DFT results

vdW-DF-cx gives Al3GaSbAs3 (space group No. 160) an effective mass of electrons of 0.31 mₑ.